Mn-Pd compound MnPd10 (C2/m), (001) surface plane, 11.8 Å slab
functional: r2SCAN+rVV10
average DOS within approximately ±0.2 eV of the Fermi level: 1.109 states/eV per atom
spin polarization near the Fermi level: -38.43 %
maximum spin magnetic moment on a single atom: 4.220 Bohr magnetons

Mg3La3Pt2Pd (P-62m)
functional: HSE06
average DOS within approximately ±0.2 eV of the Fermi level: 0.615 states/eV per atom

CrIr2Pd (R-3m), (11-20) surface, 5.4 Å film
functional: HSE06
average DOS within approximately ±0.2 eV of the Fermi level: 0.668 states/eV per atom

zirconium molybdenum ruthenium silicide Zr3MoRu2Si3 (Amm2)
functional: LDA
average DOS within approximately ±0.2 eV of the Fermi level: 0.358 states/eV per atom

titanium telluride TiTe2 (R-3m)
functional: rVV10
average DOS within approximately ±0.2 eV of the Fermi level: 0.521 states/eV per atom
⟨v_F⟩: 3.735 10⁵ m/s

Nb-Pd compound NbPd8 (I4/mmm), (100) surface plane, 8.2 Å slab
functional: r2SCAN+D3(BJ)-ATM
average DOS within approximately ±0.2 eV of the Fermi level: 0.986 states/eV per atom

Y-Pd-Cu compound Y2Pd2Cu3 (C2/m), (001) surface plane, 11.8 Å slab
functional: r2SCAN
average DOS within approximately ±0.2 eV of the Fermi level: 0.611 states/eV per atom

Hf-Fe-Cu compound Hf2FeCu (P4/mmm), (110) surface plane, 6.6 Å slab
functional: r2SCAN
remark: doubtful
average DOS within approximately ±0.2 eV of the Fermi level: 0.758 states/eV per atom

La2PtGa (P21/m), (100) surface, 11.4 Å film
functional: r2SCAN+SOC
average DOS within approximately ±0.2 eV of the Fermi level: 0.856 states/eV per atom

Fe-Co-Al compound FeCo2Al3 (P4/mmm)
functional: r2SCAN
average DOS within approximately ±0.2 eV of the Fermi level: 0.434 states/eV per atom
spin polarization near the Fermi level: -59.11 %
maximum spin magnetic moment on a single atom: 0.715 Bohr magnetons

Y-Sc-Al compound Y5ScAl4 (P4/mmm), (110) surface plane, 7.5 Å slab
functional: BEEF-vdW
average DOS within approximately ±0.2 eV of the Fermi level: 1.310 states/eV per atom

Mo-Cr compound MoCr4 (I4/m), (100) surface plane, 16.1 Å slab
functional: MS0
average DOS within approximately ±0.2 eV of the Fermi level: 0.738 states/eV per atom

strontium hafnium phosphide SrHfP2 (R3m)
functional: r2SCAN+SOC
average DOS within approximately ±0.2 eV of the Fermi level: 0.114 states/eV per atom

Au-Ag-Sn compound AuAg4Sn (Amm2)
functional: r2SCAN
average DOS within approximately ±0.2 eV of the Fermi level: 0.237 states/eV per atom

yttrium scandium silicide YScSi (I4/mmm)
functional: rMS-RPBEl
average DOS within approximately ±0.2 eV of the Fermi level: 1.129 states/eV per atom

Au-Ag compound AuAg4 (I4/m), (110) surface plane, 9.1 Å slab
functional: WC
average DOS within approximately ±0.2 eV of the Fermi level: 0.314 states/eV per atom